[mBEEF] Mg8SiSn3 (Pm-3m), Ga substituting for Sn, 1 in 6 (remark: doubtful: it includes the strain energy of another functional's geometry): substitutional energy = 0.5 eV
[DFT-HSE06] intermetallic La2Au3Ag (#69), In_Au (site 1 of 2), 1 of 18 replaced (remark: doubtful): substitutional energy = 0.0 eV
[DFT-r2SCAN] mercury tin arsenide HgSnAs2 (#122), In_Sn, 1 of 8 replaced: substitutional energy = 0.0 eV
[DFT (LDA)] barium zirconium ruthenium oxide Ba2ZrRuO6 (#139), F_O, 1 of 18 replaced (remark: doubtful: it includes the strain energy of another functional's geometry): substitutional energy = -0.6 eV
[DFT-HSE06] Ga3Al2P2As3 (#8), Si_Al (site 2 of 2), 1 of 6 replaced (remark: doubtful: it includes the strain energy of another functional's geometry): substitutional energy = 2.3 eV
[r2SCAN+rVV10] CaGa4O7 (C2/c), Sn substituting for Ga (site 1 of 2), 1 in 8 (remark: doubtful: it includes the strain energy of another functional's geometry): substitutional energy = 2.7 eV
[DFT (LDA)] cadmium chromium sulfide CdCr2S4 (#141), Al_Cd, 1 of 4 replaced (remark: doubtful: it includes the strain energy of another functional's geometry): substitutional energy = -0.7 eV
[MACE-MPA-0+D3(BJ) (machine-learned potential)] magnesium scandium niobium oxide Mg2ScNbO6 (#146), Sn_Nb, 1 of 4 replaced: substitutional energy = 4.2 eV
[DFT-r2SCAN] yttrium gallium nitride Y7Ga3N2 (#10), Al_Ga (16-fold site), 1 of 6 replaced: substitutional energy = 0.4 eV
[PET-OMat-S (machine-learned potential)] titanium niobium silicide TiNb2Si2 (#127), Al_Si, 1 of 12 replaced: substitutional energy = 0.8 eV
[DFT-r2SCAN] titanite-type CaGe2O5 (#15), Ga_Ge (6-fold site), 1 of 8 replaced: substitutional energy = 1.4 eV
[r2SCAN+SOC] barium gallium nitride Ba6Ga5N (#167), Sn_Ga (4-fold site), 1 of 10 replaced (remark: doubtful: it includes the strain energy of another functional's geometry): substitutional energy = -0.3 eV